Computed values

Q: What does DFT-r2SCAN give for the point defect Al_Si in sinoite (Si2N2O) (net spin 1 μB at charge 0 and 0 μB at charge -1) (remark: such values missed their lab check)?
A: The effective vibrational energy ħΩ of the charge 0 state along the 0/-1 configuration coordinate is 40 meV, the relaxation energy in charge state -1, from the equilibrium geometry of charge state 0 is 0.40 eV, the mean number of phonons emitted (Huang–Rhys factor) on relaxing in charge state -1 from the charge 0 geometry is 4.7, the effective vibrational energy ħΩ of the charge -1 state along the 0/-1 configuration coordinate is 53 meV and the spectral width of the emission at T = 0 K (e⁻ capture, initial q = 0) is 0.48 eV.

Q: What does r2SCAN+rVV10 give for a Pca2_1 HfO2 (111) slab in vacuum (5 cation layers) (polar axis c, with 4 × (O replaced by 2 F) on each face per 45 Å² cell) (remark: not checked against measurements)?
A: The mean bond length of F bound to 1 cation (at the polarization's negative face) is 1.88 Å, the mean Bader charge of F bound to 1 cation (at the polarization's negative face) is -0.65 e, the average bond length of 2-fold coordinated F at the negative polar surface is 2.11 Å, the average net Bader charge of F with 2 cation neighbors at the P− surface is -0.73 e, the average bond length of 3-fold coordinated F at the negative polar surface is 2.24 Å and the average net Bader charge of F with 3 cation neighbors at the P− surface is -0.78 e.

Task: estimate the rev-vdW-DF2 result for Ni/Si-terminated NiSi(111) with adsorbed CHCHC.
Answer: Bader net charge Q_ads -2.18 e, work function change upon adsorption at one adsorbate per 1.16 nm² -0.23 eV and wavenumber of the stiffest harmonic adsorbate mode 3072 cm⁻¹

Task: estimate the DFT-PBEsol result for a single Ir adatom at an A step (with a square microfacet), with Mn in every second site of its edge, of Ir(111) (remark: the same calculation in r2SCAN+rVV10 missed its lab check on metal adatoms; the adatom is metastable, as it's lower once it enters or rearranges the surface; the added element's arrangement is assumed).
Answer: step-foot adsorption energy, E_ads = E(slab+atom) − E(slab) − E(atom) -7.763 eV

Task: estimate the B2GP-PLYP-D3(BJ)//ωB97X-D3(BJ) result for the gas-phase dissociative electron attachment e⁻ + GeCl4(PMe3) → GeCl3(PMe3)⁻ (as loosely held pieces) + Cl (remark: not checked against measurements).
Answer: thermochemical threshold E_th(0 K) 0.11 eV

Task: estimate the transition-state theory on r2SCAN+rVV10 result for the etch step (*O)3SiF + HF(g) + iPrOH(g) → (*O)2SiF2 + *OH + CH3(CH(CH3)(OH))(g) (HF breaking the Si-O back bond, with iPrOH as the proton's relay) on amorphous SiO2 with 4.1 OH per nm² (at the Si that starts bonded to F at 1.58, O at 1.60, O at 1.61 and O at 1.63 Å, whose 1.61 Å bond breaks, 1.45 nm² cell) (remark: this method missed its lab check on barriers; one patch of a glass that a learned potential made; one site of one small amorphous model; the reference surface relaxed to a lower form; the surface is metastable, as it has a lower form).
Answer: log10 of the elementary-step rate constant in s⁻¹ from the adsorbed state at T = 25 °C -2.0, log10 of the elementary-step rate constant in s⁻¹ from the adsorbed state at T = 250 °C 4.0 and log10 of the elementary-step rate constant in s⁻¹ from the adsorbed state at T = 600 °C 7.2

Task: estimate the DFT-r2SCAN result for Pca2₁ HfO2 with 6.25% La on cation sites, compensated by vacancies on 1.56% of O sites ((111) film at 0% biaxial strain, one quasi-random Hf30La2O63 cell) (remark: not checked against measurements).
Answer: direction-averaged clamped-strain static permittivity 22.8, static dielectric constant perpendicular to the film plane at constant strain 23.0, average ion-clamped dielectric constant ε_∞ 4.68, static dielectric constant along the long a axis at fixed strain 20.4, constant-strain static dielectric constant, b-axis component 24.1 and low-frequency dielectric constant along [001], the polar axis, at constant strain 23.9

Q: What does harmonic transition-state theory on optB88-vdW//rev-vdW-DF2 give for the surface reaction CH3CCH_ads → CH3CC_ads + H_ads on single-crystal Cu(111) (remark: the same calculation in rev-vdW-DF2 missed its lab check on barriers)?
A: The log10 k_f(200 °C) in s⁻¹ is -0.3, the log10 k_f(300 °C) in s⁻¹ is 2.3, the log10 k_f(400 °C) in s⁻¹ is 4.2, the log10 of the reverse rate constant in s⁻¹ at 300 °C, per site at unit coverages is 4.3 and the log10 of the reactive sticking coefficient at 300 °C is -3.8.

Task: estimate the ωB97M-V/SMD//B3LYP-D4 result for the aqueous cleavage of the Si-O bond of Si(CH=CH2)(OH)2-OSiH3 (a cluster model of a low-k film or a silane's monolayer) by HF (3 further explicit waters, etchant at 1 mol/L, associative path) (remark: this method missed its lab check; the change with temperature is unreliable).
Answer: largest free energy barrier at 80 °C measured from the reactants or any preceding minimum 64.4 kJ mol⁻¹ and log₁₀(k_TST/s⁻¹) per bond (80 °C, [etchant] = 1 M) 3.3

Q: What does ωB97M-V without VV10//ωB97X-D3(BJ) give for gaseous AlH2(OSiH3) (name: dihydrido(siloxo)aluminium) (remark: not checked against measurements)?
A: The mean static electronic polarizability volume α′ is 8.50 Å3.

Q: What does DFT-r2SCAN give for the Σ3 (112)[1-10] symmetric tilt CSL boundary in CsCl-type NiAl with Ni substituted by W (substituting on the most open Ni site, one solute atom per 0.80 nm²) (remark: not checked against measurements)?
A: The solute binding energy relative to a substitutional site in bulk NiAl, negative if bound is -0.59 eV.

Q: What does transition-state theory on HSE06-D3(BJ)//r2SCAN+rVV10 give for the reaction GeH4(g) → GeH3* + H* (dissociative adsorption) at two neighbouring rebonded atoms at a step's foot (bare Si and bare Si) on clean Si(001)-2×1 with rebonded SB steps (4.73 nm² cell) (remark: r2SCAN+rVV10 missed its lab check on barriers; the steps were kept buckled, though a level form with spins is lower in some methods)?
A: The common logarithm of the barrier-crossing frequency per free site, in s⁻¹, from the gas at 1 Torr and 600 °C is 4.6, the common logarithm of the barrier-crossing frequency per free site, in s⁻¹, from the gas at 1 Torr and 800 °C is 4.3 and the common logarithm of the barrier-crossing frequency per free site, in s⁻¹, from the gas at 1 Torr and 1000 °C is 4.2.

Task: estimate the DFT-HSE06 result for the point defect Va_Zn in InGaZnO4 in P2/m, monoclinic (Ga and Zn ordered in rows, charge -1, spin 1/2, about Cs symmetry, nucleus: Zn with 4 O at 1.96 to 2.02 Å, 4.39 Å from the atom with the most spin) (remark: this charge is never the stable one; the isotropic part lacks core polarization).
Answer: zinc-67 hyperfine interaction along the principal axis of weakest coupling -1.71 MHz, intermediate-magnitude principal value of the ⁶⁷Zn hyperfine tensor -2.45 MHz and largest-magnitude principal value of the ⁶⁷Zn hyperfine tensor -3.00 MHz

Q: What does RPBE on r2SCAN+rVV10 geometries give for one Sn atom on free-standing monolayer 1H-WSe2 with one W vacancy (remark: the same calculation in r2SCAN+rVV10 missed its lab check)?
A: The adsorption energy at the most stable site, relative to the isolated atom (positive = bound) is 3.43 eV, the energy of the transition state for crossing the sheet, with the free atom as zero is -1.55 eV, the energy change from an adatom on the pristine sheet to the most stable site is -2.97 eV and the energy difference between the penetration transition state and an adatom on the pristine sheet, positive if the transition state is higher is -1.09 eV.

Task: estimate the r2SCAN+rVV10 result for polar orthorhombic (Pca21) ZrO2 with Lu on 6.25% of the cation sites and Nb on 6.25% of the cation sites (stress-free, one quasi-random Zr28Lu2Nb2O64 cell, uniform polarization reversal through the tetragonal structure).
Answer: cell volume per cation at the saddle point 34.04 Å3 and theoretical band gap (at the transition state) 3.7 eV

Q: What does r2SCAN+rVV10 give for Pca2₁ HfO2 with 6.25% B on cation sites, compensated by vacancies on 1.56% of O sites (stress-free, one quasi-random Hf30B2O63 cell, single domain, axis 1 the long one and 3 along the polarization as counted from fluorite)?
A: The clamped-ion piezoelectric coefficient e33 is 0.55 C/m2, the ionic contribution to the piezoelectric coefficient e33 is -1.84 C/m2 and the clamped-ion elastic constant C33 is 465 GPa.

Task: estimate the scalar-relativistic PBE0 result for the Ta + W system (two neutral atoms in free space) (lowest electronic state found, relative to the separate atoms) (remark: not checked against measurements; lacks spin-orbit coupling, which matters here).
Answer: interaction potential at an internuclear distance of 1.8 Å -0.702 eV and interaction potential at an internuclear distance of 2 Å -3.024 eV

Task: estimate the r2SCAN+rVV10 result for one Ar atom in amorphous HfSiO4 (at one cell's bottleneck, in a ring of 3 Hf, 2 Si and 5 O atoms, centred 2.04 Å from the nearest atom of the undisturbed glass, closest contact Ar to O 2.58 Å) (remark: not checked against measurements; a learned potential made the glass).
Answer: permeation activation energy E_P (maximum along the most favorable pathway through the glass, measured from the free gas) 2.22 eV, energy barrier for diffusion along the easiest path through the glass (highest point minus lowest-energy site) 2.25 eV and permeation-barrier zero-point correction ΔE_ZPE 0.03 eV

Q: What does PBE0-D3(BJ)//ωB97X-D3(BJ) give for the gas-phase electron-impact dissociative ionization CrO2Cl(NH2) + e⁻ → Cl⁺ + CrO2(NH2) + 2e⁻ (remark: not checked against measurements; the double hybrid and the other functionals disagree)?
A: The thermochemical threshold E_th(0 K) is 16.00 eV.

Q: What does DFT-r2SCAN give for interstitial H in a non-crystalline In-Ga-Zn mixed oxide (In:Ga:Zn = 2:3:1 by moles of metal) (remark: a learned potential made the glass; not checked against measurements; the RPA puts such levels lower in energy)?
A: The SD over sites of the (+1/-1) CTL (hydridic H only at q = -1) is 0.22 eV.

Q: What does rev-vdW-DF2 give for the reaction CHCHC* → CCHC* + H* on Rh(211) (remark: not checked against measurements)?
A: The reaction energy at infinite separation of the adsorbed species is 0.36 eV.

Task: estimate the optB88-vdW//rev-vdW-DF2 result for cyclo[CH(CH2CH3)CH2CH2CH2CH2]* → cyclo[C(CH2CH3)CH2CH2CH2CH2]* + H* on Al/Co-terminated CoAl(110) (remark: the same calculation in rev-vdW-DF2 missed its lab check).
Answer: activation energy from the adsorbed reactant 1.08 eV and saddle-point energy with respect to the gaseous reactant 0.28 eV

Task: estimate the DFT-HSE06 result for Se on Te's site in free-standing monolayer 2H-MoTe2 (remark: the defect holds the carrier little better than the perfect sheet does; such values missed their lab check).
Answer: (0/1-) thermodynamic transition level above the valence band edge 1.65 eV, (0/1-) thermodynamic transition level below the conduction band edge -0.08 eV and defect level ε(0/-1) with respect to the vacuum level -3.57 eV

Task: estimate the LAK on r2SCAN geometries result for an O atom (bonded to 3 Ga; 2.58 Å from the defect) at an O vacancy holding two H (charge +2; as one H on metal and a hydroxyl; the missing O was bonded to 3 Ga; nearest metals Ga at 1.6 Å, Ga at 2.0 Å, Ga at 2.3 Å, Zn at 3.1 Å and Ga at 3.2 Å) in amorphous Ga-Zn oxide (Ga:Zn = 2:1) (remark: such values missed their lab check; a learned potential made the glass).
Answer: oxygen-17 quadrupolar coupling C_Q 5.20 MHz